Simulation summary

| Compound | Case | Theory | Remark | Result |
|---|---|---|---|---|
| BHCl(ads) → BCl(ads) + H(ads) on the Rh(100) surface | - | harmonic transition-state theory on RPBE//rev-vdW-DF2 | the saddle is mainly another motion than the bond's breaking | log10 of the forward rate constant in s⁻¹ (200 °C) 11.8; log10 of the forward rate constant in s⁻¹ (300 °C) 12.0; log10 of the forward rate constant in s⁻¹ (400 °C) 12.2; log10 of the backward rate constant in s⁻¹ (300 °C, per site at unit coverages) 1.5 |
| gaseous Hf(NH2)2 | name: diamidohafnium | G0W0@ωB97X-D3(BJ)//ωB97X-D3(BJ) | not checked against measurements; the spin-orbit correction may lower a closed shell slightly too much | binding energy of occupied level 7 (counted from the highest, with levels of like energy grouped) 25.8 eV |
| GeSe in the amorphous state | reaction Ge-Ge + CH3OH → Ge-OCH3 + H-Ge of one molecule with one Ge-Ge bond, transition state, at a typical 2.72 Å Ge–Ge bond, attacked Ge bonded to 2 Se and 1 Ge, leaving Ge to 2 Se and 2 Ge at 114°, 115° and 127° to the bond | r²SCAN+rVV10 | a learned potential made the glass | Bader charge of the attacked Ge 0.90 e; Bader charge of the leaving Ge 0.54 e; Bader charge of the molecule's O -1.15 e; Bader charge of the transferred H 0.17 e |
| periclase (magnesium oxide) | pair made of a B-for-Mg substitution and a B-for-Mg substitution, charge +2, Ci symmetry, local vibrational mode: the highest of 8, shared by the defect's B and B | PBEsol at r²SCAN's lattice | its lab check passed, but had no case like this | harmonic wavenumber 1202 cm-1 |
| bare Ge(100), with buckled dimers (p(2×2)) | Cl atom (bonded to Zr, and to Ge of the surface) of intact adsorbed ZrCl4, coverage 0.78 per nm² | r²SCAN ΔSCF on r²SCAN+rVV10 geometries | not checked against measurements | core-level Cl 2p3/2 binding-energy shift (relative to Cl bonded to Zr in gaseous ZrCl4) -1.99 eV; initial-state part of the Cl 2p3/2 shift (relative to Cl bonded to Zr in gaseous ZrCl4) 0.17 eV; final-state (screening) part of the Cl 2p3/2 shift (relative to Cl bonded to Zr in gaseous ZrCl4) -2.16 eV |
| α-cristobalite SiO2(101) with 4.9 Q³ silanols/nm² | V atom (in C3H8O2V; bonded to 2 O and H, and to O of the surface) of the adsorbed product of the step O-VO(OiPr)2* → O-VHO(OiPr)* + Me2C=O (earlier: VO(OiPr)3 binds at O-H and loses OiPr as iPrOH), areal coverage of 0.61 per square nanometer | r²SCAN on r²SCAN+rVV10 geometries | the product may have lower forms; less sure, as electrons probably drifted into a level that the hole pulls down | Bader charge of V (with the core hole, counting its charge) 1.73 e; adsorbate's gain of Bader electrons with the core hole (which overstates the charge transfer) 0.37 |
| ZrO2(-111) (monoclinic, hydroxylated, bridging OH at 4.5 nm⁻²) | surface Zr atom (bonded to 6 O, and to N of the adsorbate; 1.4 Å below the adsorbate-free surface's top heavy atom; one of 2 alike) beside intact adsorbed Hf(NEtMe)4, areal coverage of 0.75 per square nanometer | r²SCAN+rVV10 | at best metastable, as a reacted form is lower; a bond of the surface opens | shortest bond length Zr-O 2.08 Å; longest bond length Zr-O 2.29 Å; bond length Zr-N (to the adsorbate) 2.56 Å |
| amorphous multicomponent oxide with In, Ga and Zn cations in a mole ratio of 3:2:1 | O atom (bonded to 1 In, 1 Ga and 1 Zn; 2.73 Å from the defect) at an O vacancy (charge +2; the missing O was bonded to 1 In, 2 Ga and 1 Zn; nearest metals In at 2.3 Å, Ga at 2.3 Å, Ga at 2.4 Å, Zn at 2.9 Å and Ga at 3.0 Å) | LAK on r²SCAN geometries | such values missed their lab check; a learned potential made the glass | quadrupole coupling C_Q of ¹⁷O 5.28 MHz |
| polar orthorhombic (Pca21) ZrO2 with S on 3.12% of the anion sites | stress-free, Zr32O62S2 cell, lowest unconstrained path found for polarization reversal in 32 formula units | r2SCAN | not checked against measurements | switching barrier 31.9 meV per formula unit |
| adsorbate-free Cu(111) | surface Cu atom (bonded to 9 Cu, and to Pt of the adsorbate; 0.1 Å above the adsorbate-free surface's top heavy atom; one of 3 alike) beside the adsorbed product of the step Pt(MeCp)Me3 → Pt(MeCp)Me2* + Me*, areal coverage of 1.14 per square nanometer | RPBE ΔSCF on r²SCAN+rVV10 geometries | its lab check passed, but had no case like this; the product may have lower forms | core-level Cu 2p3/2 binding energy (from the Fermi level, calibrated to one measured line) 932.50 eV; core-level Cu 2p3/2 binding-energy shift (relative to the substrate's own line) -0.31 eV |
| gaseous As(NEtMe)2 | name: bis(ethylmethylamido)arsenic | ωB97M-V//ωB97X-D3(BJ) | not checked against measurements | adiabatic ionization energy 5.71 eV |
| one F atom on free-standing graphene with a six-atom hole (one ring) whose 6 rim atoms each carry one F | - | r²SCAN+rVV10 | barely checked against measurements | binding energy (at its deepest site, against the free atom, positive if bound) 2.61 eV; energy relative to ½ F2 (at its deepest site) -1.77 eV; energy relative to an adatom on the pristine sheet (at its deepest site) -1.10 eV |
| (111)-oriented CoSi2 with a bare surface ending in the atomic planes Si, Co, Si | surface Si atom (bonded to 3 Co and 2 Si, and to Br and Ti of the adsorbate; 0.1 Å below the adsorbate-free surface's top heavy atom; one of 2 alike) beside intact adsorbed TiBr4, areal coverage of 0.91 per square nanometer | PBEsol ΔSCF on r²SCAN+rVV10 geometries | its lab check passed, but had no case like this; partly dissociated, with a bond stretched by over 18%; at best metastable, as a reacted form is lower | core-level Si 2p3/2 binding energy (from the Fermi level, calibrated to one measured line) 99.49 eV; core-level Si 2p3/2 binding-energy shift (relative to the substrate's own line) -0.09 eV |
| Y2Si2O7 in the amorphous state | one Ne atom, at one cell's bottleneck, in a ring of 2 Y, 2 Si and 4 O atoms, centred 1.53 Å from the nearest atom of the undisturbed glass, closest contact Ne to O 2.32 Å, at the transition state | r²SCAN+rVV10 | a learned potential made the glass; bonds of the glass change | harmonic wavenumber of the guest with the glass held still (highest mode) 390 cm-1; harmonic wavenumber of the guest with the glass held still (2nd highest mode) 310 cm-1 |
| beta-gallium oxide | pair made of the Ga vacancy and H at an interstitial site, Ga site surrounded by 4 O atoms averaging 1.84 Å away, m_tot(q = -1) = 1 μB, m_tot(q = -2) = 0 μB, q = -1 not in its ground-state configuration | r2SCAN | such barriers missed their lab check, and real ones can be far lower | classical capture barrier from the configuration-coordinate curves (electron capture at charge -1) 0.26 eV |
| fluorinated anatase TiO2(101) at 10.3 F/nm² | reaction Ti* + 4 F* + 4 HI(g) → Ti vacancy + TiI4(g) + 4 HF(g) at a top Ti atom (originally bonded to 4 O and 2 F), surface area of 1.16 nm² per cell | RPBE//r²SCAN+rVV10 | r2SCAN+rVV10 missed its lab check on which materials etch | overall reaction energy per atom removed 2.47 eV |